We ran DFT-HSE06 on interstitial O near the monoclinic ZrO₂(001)/amorphous SiO₂ interface (d = 4.1 Å from interface 1 into a-SiO₂, bonding: 2 Si (q = 0), 2 Si (q = -2)) (remark: one site in one model; a metastable level; includes a wider rearrangement of the stack; the defect moves or rebonds away from this site; not converged with the cell's size; its depth differs with its charge; this method missed its lab check) and found that its defect level (-1/-2) measured from the valence band edge of monoclinic ZrO₂ is 2.00 eV, its (-1/-2) charge-state transition energy measured downward from the bottom of the monoclinic ZrO₂ conduction band is 3.20 eV, its (-1/-2) charge transition level above the VBM of amorphous SiO₂ is 2.56 eV and its (-1/-2) charge transition level below the CBM of amorphous SiO₂ is 4.91 eV.
We ran HSE06//r2SCAN+rVV10 on 4H-SiC(0001)–H (one H per topmost Si) after Cl substitution at 3.1 sites per nm² (surface area of 0.98 nm² per cell) (remark: on the hexagonally stacked one of this polytype's two terraces; r2SCAN+rVV10 missed its lab check on level shifts) and found that its vacuum-level shift ΔE_vac from the unmodified surface, with the slab-interior potential as reference is 0.45 eV.
We ran r2SCAN+rVV10 on rev-vdW-DF2 geometries on an ordered monolayer of the aminosilane C10H16F9NSi (O-H* + R-SiMe2(NMe2) → O-SiMe2R* + HNMe2, R = 1H,1H,2H,2H-perfluorohexyl) on OH-terminated α-quartz SiO₂(0001) with 9.7 geminal OH groups per nm² (remark: not checked against measurements; a small difference, which magnifies errors) and found that its differential reaction energy per molecule from 1.95 to 2.44 molecules/nm² (negative = favorable) is -0.9 eV and its differential reaction energy per molecule from 2.44 to 3.25 molecules/nm² (negative = favorable) is 0.9 eV.
We ran DFT-HSE06 on C on O's site next to Y on Zr's site in monoclinic ZrO2 in P21/c (in its lowest form at each charge) (remark: the supercell may bias an open shell's anisotropy; not checked against measurements) and found that its change in defect formation energy at -1.5% volumetric strain under hydrostatic deformation, charge state +2, Fermi level at the VBM is 64 meV, its change in defect formation energy at -2% biaxial strain in the (001) plane for charge state +2, with the Fermi level at the VBM is 200 meV, its change in defect formation energy at +2% biaxial strain in the (001) plane for charge state +2, with the Fermi level at the VBM is -360 meV, its ΔE_f (q = +2, E_F = E_VBM) at -1% strain under uniaxial stress along [100] is 12 meV and its ΔE_f (q = +2, E_F = E_VBM) at +1% strain under uniaxial stress along [100] is -24 meV.
We ran HSE06//r2SCAN+rVV10 on initially bare GaN(10-10), after adsorbing 3.0 HBr per nm² (0.99 nm² cell) and found that its valence-band maximum (VBM) of the upper half-slab on the absolute vacuum scale is -7.38 eV and its local LUMO energy in the slab's upper half (vacuum level as zero) is -3.64 eV.
When the gas-phase ion-pair formation e⁻ + HfF(NMe2) → HfF⁻ + NMe2⁺ (rearranged) + e⁻ is calculated with CCSD(T)//ωB97X-D3(BJ) (remark: not checked against measurements), the E_th (thermochemical, 0 K) is 9.61 eV.
When the ledge along [001] on the (110)-oriented surface of Ir in Fm-3m (no reconstruction, monolayer-high, from the (430) vicinal surface with 9.5 Å wide terraces) is calculated with LDA on rescaled PBEsol geometries (remark: rough, as it depends on the slab's thickness; such dipoles came out smaller than the few measured ones), the step dipole per period along the edge (positive values lower the work function) is 0.035 D.
When the gas-phase conversion of Ru(dmbd)(CO)₂ into RuH(dmbd)(SH)(CO)₂ through oxidative addition of H₂S (dmbd: 2,3-dimethylbutadiene) is calculated with transition-state theory with Eckart tunneling on PW6B95-D3(BJ)//ωB97X-D3(BJ) (remark: the same calculation in ωB97M-V missed its lab check on rates; overstated, as the saddle lies below the reactants; may be far slower at low pressure), the log10 k at 100 °C (high-pressure limit, k in cm³ molecule⁻¹ s⁻¹) is -11.0, the log10 k at 200 °C (high-pressure limit, k in cm³ molecule⁻¹ s⁻¹) is -11.6, the log10 k at 300 °C (high-pressure limit, k in cm³ molecule⁻¹ s⁻¹) is -12.0 and the log10 k at 400 °C (high-pressure limit, k in cm³ molecule⁻¹ s⁻¹) is -12.3.
We ran r2SCAN+rVV10 on a gain peak (mostly the symmetric B-H stretch of BH2 bonded to two Ge) in the infrared difference spectrum (after less before, reacting groups only, field normal to the surface, 20 cm-1 line width) of the step BH3(g) → BH2* + H* (at the two atoms of one dimer (bare Ge and bare Ge)) on clean Ge(001)-2×1 (2.6 nm² cell) (remark: not checked against measurements; other bonds also changed, which the equation doesn't show; the product may have lower forms) and found that its IR intensity gained per cell (single-line equivalent at equal height) is 17 km/mol.
When Bi on Si's site next to interstitial N in diamond cubic Si in Fd-3m (net spin 0 μB at charge +2 and 1 μB at charge +1) is calculated with HISS (remark: this method missed its lab check), the (2+/1+) defect level above the top of the valence band is 0.31 eV and the (2+/1+) defect level below the bottom of the conduction band is 1.11 eV.
We ran DFT-HSE06 on the yttrium-yttrium pair (Y_{Hf}–Y_{Hf}) in o-HfO₂ in Pca2₁ (charge -1, spin 1/2, about C1 symmetry, nucleus: Y with 7 O at 2.19 to 2.33 Å, part of the defect, 3.86 Å from the atom with the most spin) (remark: this charge is never the stable one; the electron may be partly the host's own) and found that its net spin within the atom's Voronoi cell is -0.001 electrons and its d-orbital spin population in the atom's PAW sphere is -0.001 electrons.
When Ti at the Σ5 (001) twist grain boundary in fcc Al (one solute atom per 0.80 nm²) is calculated with DFT-r2SCAN (remark: this method missed its lab check; may depend on the cell's size), the E_seg,min (from a bulk Al substitutional site, negative if bound) is -0.26 eV.